Computed values

Crystal & Functional & Remark & Result \\
\hline
aluminum titanium zirconium hafnium oxide glass (Ti/(Al+Ti+Zr+Hf) = 0.27, Zr/(Al+Ti+Zr+Hf) = 0.25, Hf/(Al+Ti+Zr+Hf) = 0.19) & r²SCAN+rVV10 & a learned potential made the glass & harmonic heat capacity (100 K) 0.169 J/(g K); harmonic heat capacity (150 K) 0.273 J/(g K); harmonic heat capacity (200 K) 0.359 J/(g K); harmonic heat capacity (250 K) 0.425 J/(g K); harmonic heat capacity (300 K) 0.475 J/(g K); harmonic heat capacity (400 K) 0.540 J/(g K) \\
IGZO glass (Zn:In:Ga = 63:24:13) & r²SCAN+rVV10 & a learned potential made the glass & harmonic heat capacity (100 K) 0.212 J/(g K); harmonic heat capacity (150 K) 0.301 J/(g K); harmonic heat capacity (200 K) 0.367 J/(g K); harmonic heat capacity (250 K) 0.415 J/(g K); harmonic heat capacity (300 K) 0.449 J/(g K); harmonic heat capacity (400 K) 0.491 J/(g K) \\
germanium tantalum oxide glass (Ta/(Ge+Ta) = 0.4) & r²SCAN+rVV10 & a learned potential made the glass & harmonic heat capacity (500 K) 0.457 J/(g K); harmonic heat capacity (600 K) 0.476 J/(g K) \\
Fe-B glass (31 at.% B, balance Fe) & DFT-r2SCAN & a learned potential made the glass & harmonic heat capacity (500 K) 0.550 J/(g K); harmonic heat capacity (600 K) 0.563 J/(g K) \\
indium aluminum gallium silicon oxide glass (Al/(In+Al+Ga+Si) = 0.3, Ga/(In+Al+Ga+Si) = 0.11, Si/(In+Al+Ga+Si) = 0.06) & r²SCAN+rVV10 & a learned potential made the glass & harmonic heat capacity (100 K) 0.182 J/(g K); harmonic heat capacity (150 K) 0.274 J/(g K); harmonic heat capacity (200 K) 0.348 J/(g K); harmonic heat capacity (250 K) 0.405 J/(g K); harmonic heat capacity (300 K) 0.448 J/(g K); harmonic heat capacity (400 K) 0.505 J/(g K) \\
SiAlON glass (35.6 at.% Si, 1.9 at.% Al, 39.4 at.% O and 23.1 at.% N) & r²SCAN+rVV10 & a learned potential made the glass & harmonic heat capacity (100 K) 0.219 J/(g K); harmonic heat capacity (150 K) 0.371 J/(g K); harmonic heat capacity (200 K) 0.505 J/(g K); harmonic heat capacity (250 K) 0.620 J/(g K); harmonic heat capacity (300 K) 0.718 J/(g K); harmonic heat capacity (400 K) 0.866 J/(g K) \\
amorphous Sb17Te47Se36 & r²SCAN+rVV10 & a learned potential made the glass & harmonic heat capacity (100 K) 0.186 J/(g K); harmonic heat capacity (150 K) 0.207 J/(g K); harmonic heat capacity (200 K) 0.216 J/(g K); harmonic heat capacity (250 K) 0.220 J/(g K); harmonic heat capacity (300 K) 0.223 J/(g K); harmonic heat capacity (400 K) 0.225 J/(g K) \\
SiLaAlON glass (25.1 at.% Si, 10 at.% La, 6.7 at.% Al, 23.8 at.% O and 34.3 at.% N) & r²SCAN+rVV10 & a learned potential made the glass & harmonic heat capacity (500 K) 0.649 J/(g K); harmonic heat capacity (600 K) 0.687 J/(g K) \\